DFT results

transition-state theory on HSE06-D3(BJ)//r²SCAN+rVV10 predicts that the reaction Ru(tmm)(CO)3 → Ru(tmm)(CO)2* + CO (Ru(tmm)(CO)3 = tricarbonyl(trimethylenemethane)ruthenium) on 4H-SiC(0001), with one H on each top Si atom (0.98 nm² cell, gas at 10 Pa) (remark: not checked against measurements; on the hexagonally stacked one of this polytype's two terraces) has an Arrhenius activation energy for product desorption into the gas phase at 250 °C of 0.08 eV and a log10 of the rate coefficient for desorption of the gaseous product in s⁻¹ at 250 °C of 12.5. transition-state theory on r²SCAN+rVV10 gives the reaction Cl* + Hf(MeCp)2Me(OMe) → Me* + Hf(MeCp)2Cl(OMe) (Hf(MeCp)2Me(OMe) = methoxo(methyl)bis(methylcyclopentadienyl)hafnium) on Cl-terminated monoclinic HfO2(-111) (2.3 terminal and 6.9 bridging Cl nm⁻²) (10 Pa gas pressure, 1.31 nm² cell) (remark: not checked against measurements; includes the strain of a crowded layer) an Arrhenius activation energy for product desorption into the gas phase at 250 °C of 0.56 eV, a log10 of the prefactor of desorption of the gaseous product in s⁻¹ at 250 °C of 18.0 and a log10 of the rate coefficient for desorption of the gaseous product in s⁻¹ at 250 °C of 12.6. transition-state theory on ωB97M-V//r²SCAN+rVV10 gives the reaction [C2H5S2]* + Ru(tmm)(CO)3 → [C2H5S2]Ru(tmm)(CO)2* + CO (Ru(tmm)(CO)3 = tricarbonyl(trimethylenemethane)ruthenium) at a full inhibitor layer of 1,2-ethanedithiol (bound by ethanedithiol + NH2* → C2H5S2* + NH3; 3.4 per nm²) on amorphous Si3N4 with surface densities of 4.3 NH2 and 4.3 NH per nm² (10 Pa gas pressure, 1.16 nm² cell) (remark: not checked against measurements; its edge-sharing tetrahedra may be unusually reactive; one patch of a glass that a learned potential made; the reference layer relaxed to a lower form; the slab has a lower form; with estimated vibrations) an Arrhenius activation energy for product desorption into the gas phase at 250 °C of 0.14 eV and a log10 of the rate coefficient for desorption of the gaseous product in s⁻¹ at 250 °C of 12.9. transition-state theory on rev-vdW-DF2//r²SCAN+rVV10 predicts that the reaction [C6H6N]* + Ru(tmm)(CO)3 → [C6H6N]Ru(tmm)(CO)2* + CO (Ru(tmm)(CO)3 = tricarbonyl(trimethylenemethane)ruthenium) at a full inhibitor layer of aniline (bound by aniline → C6H6N* + H*; 3.6 per nm²), less one molecule per cell, on CoSi2(111) terminating in a Si-Co-Si sandwich layer, without adsorbates (10 Pa gas pressure, 1.10 nm² cell) (remark: not checked against measurements; with estimated vibrations) has an Arrhenius activation energy for product desorption into the gas phase at 250 °C of 1.48 eV and a log10 of the rate coefficient for desorption of the gaseous product in s⁻¹ at 250 °C of 2.2. transition-state theory on r²SCAN+rVV10 predicts that the reaction [C4H9S]* + HfCl4 → Cl* + [C4H9S]HfCl3 at a full inhibitor layer of butanethiol (bound by BuSH → C4H9S* + ½ H2; 5.7 per nm²) on bare Ir(111) (1.59 nm² cell, gas at 10 Pa) (remark: not checked against measurements; with estimated vibrations) has an Arrhenius activation energy for product desorption into the gas phase at 250 °C of 1.00 eV, a log10 of the prefactor of desorption of the gaseous product in s⁻¹ at 250 °C of 19.4 and a log10 of the rate coefficient for desorption of the gaseous product in s⁻¹ at 250 °C of 9.8. transition-state theory on rev-vdW-DF2//r²SCAN+rVV10 gives the reaction C4H10O3P* + H2 → BuPO3H2 + H* at a full inhibitor layer of butylphosphonic acid (bound by BuPO3H2 → PC4H10O3* + H*; 3.8 per nm²) on bare (001) face of TiSi2 in the C54 structure (Strukturbericht notation) (10 Pa gas pressure, 1.57 nm² cell) (remark: r2SCAN+rVV10 missed its lab check on layers' densities and losses; may be too slow, as its settled product isn't used; the slab has a lower form) an Arrhenius activation energy for product desorption into the gas phase at 250 °C of 2.86 eV and a log10 of the rate coefficient for desorption of the gaseous product in s⁻¹ at 250 °C of -7.1. transition-state theory on r²SCAN+rVV10 predicts that the reaction C8H17S* + H2 → OctSH + H* at a full inhibitor layer of 1-octanethiol (bound by OctSH → C8H17S* + ½ H2; 5.7 per nm²) on bare Ru(0001) (1.57 nm² cell, gas at 10 Pa) (remark: this method missed its lab check on layers' densities and losses) has an Arrhenius activation energy for product desorption into the gas phase at 250 °C of 2.22 eV, a log10 of the prefactor of desorption of the gaseous product in s⁻¹ at 250 °C of 20.0 and a log10 of the rate coefficient for desorption of the gaseous product in s⁻¹ at 250 °C of -1.3. transition-state theory on r²SCAN+rVV10 predicts that the reaction O-H* + Cu(dmap)2 → O-Cu(dmap)* + Hdmap (Cu(dmap)2 = bis(1-dimethylamino-2-propoxo)copper) on non-crystalline SiO2 with 4.1 surface OH groups per square nanometer (10 Pa gas pressure, 1.45 nm² cell) (remark: not checked against measurements; one patch of a glass that a learned potential made; the slab has a lower form) has an Arrhenius activation energy for product desorption into the gas phase at 250 °C of 1.05 eV, a log10 of the prefactor of desorption of the gaseous product in s⁻¹ at 250 °C of 19.1 and a log10 of the rate coefficient for desorption of the gaseous product in s⁻¹ at 250 °C of 9.0. transition-state theory on r²SCAN+rVV10 gives the reaction C8H17S* → C8H16 + SH* at a full inhibitor layer of 1-octanethiol (bound by OctSH → C8H17S* + ½ H2; 5.9 per nm²) on clean (110) surface of molybdenum (1.54 nm² supercell) (remark: this method missed its lab check on layers' densities and losses; with estimated vibrations) an Arrhenius activation energy for product desorption into the gas phase at 250 °C of 0.76 eV, a log10 of the prefactor of desorption of the gaseous product in s⁻¹ at 250 °C of 18.3 and a log10 of the rate coefficient for desorption of the gaseous product in s⁻¹ at 250 °C of 11.0. transition-state theory on r²SCAN+rVV10 predicts that the reaction Ru(dmbd)(CO)3 → Ru(dmbd)(CO)2* + CO (Ru(dmbd)(CO)3 = tricarbonyl(2,3-dimethylbutadiene)ruthenium) on non-crystalline InGaZnO4 with 6.9 surface OH groups per square nanometer (10 Pa gas pressure, 1.16 nm² cell) (remark: not checked against measurements; one patch of a glass that a learned potential made; the slab has a lower form) has an Arrhenius activation energy for product desorption into the gas phase at 250 °C of 0.25 eV, a log10 of the prefactor of desorption of the gaseous product in s⁻¹ at 250 °C of 14.8 and a log10 of the rate coefficient for desorption of the gaseous product in s⁻¹ at 250 °C of 12.4. transition-state theory on r²SCAN+rVV10 gives the reaction C2H3O2* → CH3* + CO2 at a full inhibitor layer of acetic acid (bound by AcOH → C2H3O2* + ½ H2; 7.2 per nm²) on clean (111) surface of platinum (1.67 nm² supercell) (remark: this method missed its lab check on layers' densities and losses) an Arrhenius activation energy for product desorption into the gas phase at 250 °C of 0.17 eV, a log10 of the prefactor of desorption of the gaseous product in s⁻¹ at 250 °C of 14.1 and a log10 of the rate coefficient for desorption of the gaseous product in s⁻¹ at 250 °C of 12.4. transition-state theory on r²SCAN+rVV10 gives the reaction C8H18O3P* + H2 → OctPO3H2 + H* at a full inhibitor layer of octylphosphonic acid (bound by OctPO3H2 → PC8H18O3* + ½ H2; 5.0 per nm²) on bare TiN(100) (1.78 nm² cell, gas at 10 Pa) (remark: this method missed its lab check on layers' densities and losses) an Arrhenius activation energy for product desorption into the gas phase at 250 °C of 3.26 eV, a log10 of the prefactor of desorption of the gaseous product in s⁻¹ at 250 °C of 23.6 and a log10 of the rate coefficient for desorption of the gaseous product in s⁻¹ at 250 °C of -7.8.